Ti$_{4}$Zr$_{4}$SiGe$_{3}$ (I4mm, no. 107) by r2SCAN => density of states within about 0.4 eV of the Fermi energy 0.772 states/eV per atom
Ag$_{2}$Zr$_{8}$InMg (I4/mmm, no. 139), on the lattice of MgInZr8Cu2 by r2SCAN => density of states within about 0.4 eV of the Fermi energy 0.774 states/eV per atom
PbHf$_{4}$GeAs$_{6}$ (I-42m, no. 121) by LDA => density of states within about 0.4 eV of the Fermi energy 0.383 states/eV per atom
PbZr$_{4}$Y$_{4}$Sb$_{3}$ (I4mm, no. 107) by vdW-DF-C09 => density of states within about 0.4 eV of the Fermi energy 0.844 states/eV per atom
Sc$_{6}$Si$_{2}$TeSe$_{3}$ (C2, no. 5) by r2SCAN => density of states within about 0.4 eV of the Fermi energy 0.362 states/eV per atom, highest Gamma-point phonon wavenumber of the calculated cell 355.1 cm⁻¹, ΔE$_{mix}$ vs. Immm Sc$_{3}$SiSe$_{2}$ and Immm Sc$_{3}$SiTe$_{2}$ 13.19 meV per atom
AuSr$_{2}$ (P-3m1, no. 164) by r2SCAN => density of states within about 0.4 eV of the Fermi energy 0.717 states/eV per atom, highest Gamma-point phonon wavenumber of the calculated cell 112.4 cm⁻¹
WNbS$_{4}$ (P2/m, no. 10) by LDA => density of states within about 0.4 eV of the Fermi energy 0.462 states/eV per atom
Mn$_{2}$Pd$_{2}$Sr$_{2}$SiGe$_{3}$ (C2, no. 5) by HSE06 => density of states within about 0.4 eV of the Fermi energy 0.343 states/eV per atom, spin polarisation in the vicinity of the Fermi level 14.85 %, max. atomic spin moment m$_{s}$ 4.255 μ_B
Zr3Se2 (I4/mmm) by LDA => density of states within about 0.4 eV of the Fermi energy 0.605 states/eV per atom
SnMn$_{4}$Y$_{2}$Si$_{3}$ (Amm2, no. 38) by r2SCAN => density of states within about 0.4 eV of the Fermi energy 0.586 states/eV per atom, spin polarisation in the vicinity of the Fermi level -10.72 %, highest Gamma-point phonon wavenumber of the calculated cell 373.8 cm⁻¹, max. atomic spin moment m$_{s}$ 2.560 μ_B, ΔE$_{mix}$ vs. I4/mmm YMn$_{2}$Si$_{2}$ and I4/mmm YMn$_{2}$Sn$_{2}$ 64.83 meV per atom
Pb$_{3}$Ge$_{5}$ (Pmm2, no. 25) by PBEsol => density of states within about 0.4 eV of the Fermi energy 0.216 states/eV per atom
Mn$_{2}$LaGe$_{2}$N (Cmmm, no. 65), +2% biaxial strain in the (001) plane, other dimensions held by r2SCAN => density of states within about 0.4 eV of the Fermi energy 0.505 states/eV per atom, highest Gamma-point phonon wavenumber of the calculated cell 343.3 cm⁻¹, max. atomic spin moment m$_{s}$ 3.292 μ_B, elastic strain energy 9.054 meV per atom, direction-averaged in-plane stress σ$_{ip}$ (positive for tension) 4.172 GPa
AuPd (Pmma), on the lattice of AuAg by PBEsol => density of states within about 0.4 eV of the Fermi energy 0.945 states/eV per atom, Drude ħω_p (rms average over x, y and z) 5.399 eV, direction-averaged ρλ 10.49 10⁻¹⁶ Ω m²
Pt$_{2}$W$_{5}$Mo (C2/m, no. 12) by r2SCAN+SOC => density of states within about 0.4 eV of the Fermi energy 0.708 states/eV per atom
VRuTaN$_{3}$ (P3, no. 143) by PBEsol => density of states within about 0.4 eV of the Fermi energy 0.568 states/eV per atom
HgPd$_{2}$Zr (Fmmm, no. 69) by LDA (VWN) => density of states within about 0.4 eV of the Fermi energy 0.746 states/eV per atom
Co$_{6}$GdLaB$_{4}$ (P6/mmm, no. 191) by HSE06 => density of states within about 0.4 eV of the Fermi energy 0.171 states/eV per atom, spin polarisation in the vicinity of the Fermi level 13.65 %, max. atomic spin moment m$_{s}$ 6.977 μ_B
GeSi$_{11}$C$_{2}$ (R3m, no. 160), -2.4% uniaxial strain along [0001] by OFR2 => density of states within about 0.4 eV of the Fermi energy 0.085 states/eV per atom
ZnZr$_{2}$ (C2/m, no. 12) by HSE06 => density of states within about 0.4 eV of the Fermi energy 0.663 states/eV per atom
Ir$_{2}$Fe (P-3m1, no. 164) by r2SCAN => density of states within about 0.4 eV of the Fermi energy 0.909 states/eV per atom, spin polarisation in the vicinity of the Fermi level -6.26 %, max. atomic spin moment m$_{s}$ 3.042 μ_B
AlSr$_{3}$O (Pm-3m, no. 221) by HSE06 => density of states within about 0.4 eV of the Fermi energy 0.584 states/eV per atom
Sn$_{2}$Zn$_{4}$Cd$_{3}$Mg$_{3}$ (I4/mmm, no. 139) by HISS => density of states within about 0.4 eV of the Fermi energy 0.292 states/eV per atom
In$_{2}$B$_{4}$As$_{3}$Bi$_{3}$ (P3m1, no. 156), on the lattice of In2B4As3Sb3 by mBEEF => density of states within about 0.4 eV of the Fermi energy 0.044 states/eV per atom
Pd$_{3}$La$_{4}$O$_{8}$ (I4/mmm, no. 139), +1.6% biaxial strain in the (001) plane by r2SCAN => density of states within about 0.4 eV of the Fermi energy 0.151 states/eV per atom, elastic strain energy 9.382 meV per atom, direction-averaged in-plane stress σ$_{ip}$ (positive for tension) 6.240 GPa